Simulation summary

[r2SCAN-D4//ωB97X-D3(BJ)] gas-phase ion-pair formation e⁻ + Hnacnac → nacnac⁺ (rearranged) + H⁻ + e⁻, parent molecule: N,N'-dimethyl-2,4-pentanediimine (enamine), nacnac: the neutral radical of the N,N'-dimethyl-2,4-pentanediiminato ligand (remark: not checked against measurements): thermochemical threshold energy at 0 K = 7.61 eV
[ωB97M-V//ωB97X-D3(BJ)] the gas-phase dissociative ionization e⁻ + CF3C≡CF → CF3 + C2F⁺ + 2 e⁻, parent molecule: tetrafluoropropyne: thermochemical threshold energy at 0 K = 16.39 eV
[CCSD(T)//ωB97X-D3(BJ)] SH⁻ + Te DEA channel of gaseous Te(SH) (remark: not checked against measurements): thermochemical threshold energy at 0 K = -0.06 eV
[B2GP-PLYP-D3(BJ)//ωB97X-D3(BJ)] the gas-phase dissociative electron attachment e⁻ + InCl(NH2) → InCl + NH2⁻ (remark: not checked against measurements): thermochemical threshold energy at 0 K = 0.20 eV
[r2SCAN-D4//ωB97X-D3(BJ)] the gas-phase ion-pair formation e⁻ + CF3Cl → CF2Cl⁺ + F⁻ + e⁻ (remark: not checked against measurements): thermochemical threshold energy at 0 K = 10.37 eV
[B2GP-PLYP-D3(BJ)//ωB97X-D3(BJ)] fragmentation of an isolated RuCl₂(CO) molecule into RuCl₂⁻ and CO upon electron attachment (remark: not checked against measurements): thermochemical threshold energy at 0 K = -1.29 eV
[PBE0-D3(BJ)//ωB97X-D3(BJ)] gas-phase ion-pair formation e⁻ + AlMe → Al⁺ + CH3⁻ + e⁻ (remark: not checked against measurements): thermochemical threshold energy at 0 K = 9.10 eV
[PBE0-D3(BJ)//ωB97X-D3(BJ)] gas-phase dissociative ionization e⁻ + W(tBu)Cl5 → W(tBu)Cl4⁺ + Cl + 2 e⁻ (remark: not checked against measurements; a ground state's spin is unsure): thermochemical threshold energy at 0 K = 9.75 eV
[B2GP-PLYP-D3(BJ)//ωB97X-D3(BJ)] gas-phase dissociative ionization e⁻ + SeH(OtBu) → Se(OtBu) + H⁺ + 2 e⁻ (remark: not checked against measurements): thermochemical threshold energy at 0 K = 16.40 eV
[PBE0-D3(BJ)//ωB97X-D3(BJ)] gas-phase dissociative ionization e⁻ + AlMe2(SiMe3) → AlMe(SiMe3) + CH3⁺ + 2 e⁻ (remark: not checked against measurements): thermochemical threshold energy at 0 K = 13.25 eV
[PBE0-D3(BJ)//ωB97X-D3(BJ)] dissociative ionization of gaseous WOBr₃ into WOBr₂ + Br⁺ + 2 e⁻ by electron impact (remark: not checked against measurements; a ground state's spin is unsure): thermochemical threshold energy at 0 K = 14.96 eV
[ωB97M-V//ωB97X-D3(BJ)] the gas-phase dissociative ionization e⁻ + ReBr5 → ReBr4⁺ + Br + 2 e⁻ (remark: not checked against measurements): thermochemical threshold energy at 0 K = 9.85 eV